Q: What does PBEsol give for Ge₃C₅ (P4̄3m, #215)?
A: The effective mass of electrons is 0.34 mₑ.

Task: estimate the r2SCAN result for ordered Sc₀.₈Al₀.₂N (C2/m, #12).
Answer: effective mass of electrons 0.30 mₑ

Q: What does PBEsol give for Rb₂KF₃ (C2/c, #15)?
A: The effective mass of electrons is 0.49 mₑ.

Task: estimate the PBEsol result for Pt₂GeCO₂ (Pc, #7).
Answer: effective mass of electrons 0.40 mₑ

Q: What does r2SCAN give for CaMgMn₃O₈ (Cm, #8) (remark: doubtful)?
A: The effective mass of electrons is 2.30 mₑ.

Q: What does PBEsol give for ordered In₀.₆Ga₀.₂Al₀.₂P (R3m, #160)?
A: The effective mass of electrons is 0.10 mₑ.

Task: estimate the rev-vdW-DF2 result for ordered ZnTe₀.₂₅Se₀.₇₅ (P4̄3m, #215).
Answer: effective mass of electrons 0.07 mₑ

Task: estimate the PBEsol result for MgAs₂O₆ (C2/m, #12).
Answer: effective mass of electrons 0.42 mₑ

Q: What does r2SCAN+rVV10 give for ordered Hf₀.₅Ti₀.₅GeTe₄ (Cm, #8) (remark: doubtful: the gap is so narrow that the bands may be inverted)?
A: The effective mass of electrons is 0.44 mₑ.

Q: What does PBE give for ordered Al₀.₃₇₅In₀.₁₂₅Ga₀.₅As (R3m, #160)?
A: The effective mass of electrons is 0.05 mₑ.

Task: estimate the PBE+D3(BJ) result for a 2D slab of Sb₂STe₂ (R3m, #160) (1L).
Answer: effective mass of electrons 0.12 mₑ

Q: What does rev-vdW-DF2 give for r-BN (R3m)?
A: The effective mass of electrons is 0.51 mₑ.

Task: estimate the rev-vdW-DF2 result for GeSb₂Se₄ (R3m, #160) (remark: doubtful: the gap is so narrow that the bands may be inverted).
Answer: effective mass of electrons 0.15 mₑ

Q: What does PBEsol give for ordered Sn₀.₅Ge₀.₅Se₀.₅Te₀.₅ (R3m, #160) (remark: doubtful: the gap is so narrow that the bands may be inverted)?
A: The effective mass of electrons is 0.11 mₑ.

Q: What does r2SCAN give for ordered Sc₀.₂₅In₀.₅Al₀.₂₅N (Cm, #8)?
A: The effective mass of electrons is 0.22 mₑ.

Task: estimate the PBE result for ordered Sn₀.₂₅Si₀.₇₅S₂ (C2, #5).
Answer: effective mass of electrons 0.60 mₑ

Q: What does PBEsol+D3(BJ) give for a 2D slab of ordered AlSe₀.₅S₀.₅ (P6₃mc, #186) (2L) (remark: doubtful)?
A: The effective mass of electrons is 0.49 mₑ.

Task: estimate the LDA result for GeSb2SeTe3 (R3m) (remark: doubtful: the gap is so narrow that the bands may be inverted).
Answer: effective mass of electrons 0.12 mₑ

Task: estimate the LDA result for Ga₄Al₄N₂As₅P (Cm, #8).
Answer: effective mass of electrons 0.08 mₑ

Q: What does rVV10 give for a 2D slab of ordered In₀.₅Ga₀.₅S (P6₃mc, #186) (4L)?
A: The effective mass of electrons is 0.21 mₑ.

Task: estimate the r2SCAN result for La₂YAlO₆ (P2₁, #4).
Answer: effective mass of electrons 0.58 mₑ

Q: What does r2SCAN give for Hf2Sn2S5O3 (Cm)?
A: The effective mass of electrons is 0.34 mₑ.

Q: What does PBE give for ordered Cd₀.₁₂₅Hg₀.₁₂₅Zn₀.₇₅Se (Cm, #8)?
A: The effective mass of electrons is 0.06 mₑ.

Q: What does TPSS give for ordered MgSi₀.₅Ge₀.₅O₃ (Cm, #8)?
A: The effective mass of electrons is 0.40 mₑ.

Task: estimate the BLYP result for ordered NaCl₀.₆Br₀.₄ (C2/m, #12).
Answer: effective mass of electrons 0.36 mₑ

Task: estimate the PBE result for ordered Mg₀.₇₅Zn₀.₂₅Sn₀.₅Si₀.₅N₂ (C2, #5).
Answer: effective mass of electrons 0.23 mₑ

Q: What does PBEsol give for ordered Si₀.₅Ge₁.₅N₂O (P1, #1)?
A: The effective mass of electrons is 0.37 mₑ.

Q: What does PBEsol give for MgHfAs2 (I-42d)?
A: The effective mass of electrons is 0.81 mₑ.

Q: What does PBE+D3(BJ) give for a 2D slab of SnSSe (P2/m, #10) (2L)?
A: The effective mass of electrons is 0.35 mₑ.

Q: What does PBEsol give for LiAgTa₂O₆ (R32, #155)?
A: The effective mass of electrons is 0.60 mₑ.

Q: What does optB88-vdW give for MoSeTe (R3m, #160)?
A: The effective mass of electrons is 0.51 mₑ.

Q: What does AM05 give for ordered Ba₀.₅Sr₀.₅Zr₀.₅Ti₀.₅O₃ (Pm, #6)?
A: The effective mass of electrons is 0.58 mₑ.